DFT results

According to PBE, Hf1 O3 Sr1 [Imma] (under biaxial strain of +3% in the (001) plane, other dimensions fixed) has a nearest-neighbor distance averaged over all atoms of 2.223 Å, a shortest O–neighbor distance in the first coordination shell of 2.124 Å and a maximum first-shell bond length around oxygen of 2.151 Å.
At the r²SCAN level, Ge4 Se1 Sn3 Te6 [Cm] (under biaxial strain of -3% in the (001) plane, other dimensions fixed) shows a nearest-neighbor distance averaged over all atoms of 2.832 Å, a shortest Se–neighbor distance in the first coordination shell of 2.634 Å and a maximum first-shell bond length around selenium of 3.189 Å.
According to PBEsol, a nanosheet of B1 C1 O1 Sc1 has a nearest-neighbor distance averaged over all atoms of 1.822 Å, an out-of-plane distance between the outermost atoms of 3.061 Å, a unit cell dimension a of 2.987 Å and an average distance from the Sc site to its 4 nearest neighbors of 1.987 Å.
According to PBE, Mg2 N4 Si1 Sn1 [I-4] (under biaxial strain of +1.5% in the (100) plane, other dimensions fixed) has a nearest-neighbor distance averaged over all atoms of 1.913 Å, a shortest Si–neighbor distance in the first coordination shell of 1.787 Å and a maximum first-shell bond length around silicon of 1.788 Å.